Calculated properties

crystal  case  functional  remark  result
missing O atom with N added, near the boundary of amorphous Al2O3 on amorphous InGaZn4O7  1.9 Å into the a-Al2O3 from interface 1  r²SCAN  one site in one model; the same calculation in HSE06 missed its lab check  transition level above valence band of amorphous InGaZn4O7 (0/-1) 1.25 eV
OH-terminated amorphous Al2O3 (restructured, HCl uptake of 1.8 molecules nm⁻²)  A = 1.11 nm² per surface cell  r²SCAN+rVV10  a rebuilt layer, which a real surface needn't reach; from a provisional projection; one patch of a glass that a learned potential made  mean H-O ICOHP (added H bonded to 1 O) -9.41 eV; mean H-O bond order ICOBI (added H bonded to 1 O) 0.77
gas-phase elimination of an atomic iodine anion from SOI2⁻ to leave SOI  -  ωB97M-V//ωB97X-D3(BJ)  not checked against measurements  dissociation energy at 0 K 0.82 eV
SiH4 on clean Rh(111)  coverage 1.01 per nm², reacted: split into SiH (on Rh) and 3 × H (on Rh), 3 Si-H bonds opened  r²SCAN+rVV10  -  net Bader charge on the adsorbate's original atoms 0.58 e; work function change on adsorption -0.19 eV
a-WO3 surface (4.1 OH nm⁻²) representing the native oxide of tungsten  bis(2,4-dimethylpentadienyl)ruthenium adsorbed, slab cell with a surface area of 1.46 nm²  transition-state theory on rev-vdW-DF2//r²SCAN+rVV10  not checked against measurements; one patch of a glass that a learned potential made  Arrhenius activation energy of molecular desorption (250 °C) 0.88 eV; log10 of the rate constant of molecular desorption in s⁻¹ (150 °C) 7.4; log10 of the rate constant of molecular desorption in s⁻¹ (250 °C) 9.4; log10 of the rate constant of molecular desorption in s⁻¹ (350 °C) 10.7; log10 of the rate constant of molecular desorption in s⁻¹ (450 °C) 11.7
aqueous-phase rupture of the Si–O linkage in Si(OH)2F-OSiH3, a cluster mimicking SiO2, by HF2⁻ in the presence of NH4⁺  3 more waters included explicitly, 1 mol dm⁻³ etchant with its components already associated, proceeds associatively  r²SCAN-D4/SMD//B3LYP-D4  this method missed its lab check; the change with temperature is unreliable  log10 of the Eyring rate per bond in s⁻¹ (80 °C, 1 mol/L of preassociated etchant) 6.1
polar orthorhombic (Pca21) Hf0.5Zr0.5O2 with Si on 6.25% of the cation sites  one Hf15Zr15Si2O64 quasi-random supercell as a single-domain (001) film, equibiaxial strain of -2%, Voigt axes set with 1 on the long axis and 3 on the polarization vector counted from the fluorite structure  r²SCAN  not checked against measurements  piezoelectric constant e33 -1.14 C/m²; piezoelectric constant e31 -1.61 C/m²; piezoelectric constant e32 -1.59 C/m²; piezoelectric constant e15 -0.30 C/m²; piezoelectric constant e24 0.94 C/m²
gas-phase reaction Ge2H6 + H2O → GeH3(OH) + GeH4  -  transition-state theory on PBE0-D3(BJ)  not checked against measurements; the barrier from the reactants' complex may be much higher  log10 of the rate per molecule in s⁻¹ under 100 Pa of the co-reactant (200 °C) -16.6; log10 of the rate per molecule in s⁻¹ under 100 Pa of the co-reactant (300 °C) -13.1; log10 of the rate per molecule in s⁻¹ under 100 Pa of the co-reactant (400 °C) -10.6
gas-phase ion-pair formation e⁻ + HfCp(OH) → Hf(OH)⁺ + Cp⁻ + e⁻  -  B2GP-PLYP-D3(BJ)//ωB97X-D3(BJ)  not checked against measurements  thermochemical threshold energy at 0 K 9.02 eV
the gas-phase ion-pair formation e⁻ + MnBr3 → MnBr2⁺ + Br⁻ + e⁻  -  CCSD(T)//ωB97X-D3(BJ)  not checked against measurements  thermochemical threshold energy at 0 K 8.13 eV
gaseous HfOI2  name: diiodooxohafnium  ωB97M-V without VV10//ωB97X-D3(BJ)  not checked against measurements  mean static electronic polarizability 16.5 Å³
elementary step SiH2N(CH3)2* → N(CH3)2* + SiH2* on Si-terminated PtSi(011) (b < a < c setting)  -  rev-vdW-DF2  not checked against measurements  reaction energy (each species adsorbed separately) 0.15 eV